DFT results

a mean-field microkinetic model on rev-vdW-DF2 (worse than guessing on published processes) predicts that thermal ALD of Mo on Mo(321) from MoO2Br2, then B2H6 (doses: 10 Pa for 2 s then 100 Pa for 10 s, with 5 s purges) (remark: this model missed its lab check; every site acts as a step edge in the model; saturation is unsure, as dense layers rebuild the surface; no growth of Mo, with solid B6O favoured; that may be false, as this functional puts deposition too far uphill) has a net number of Mo atoms deposited per unit area per cycle at 100 °C of 0.00 atoms/nm².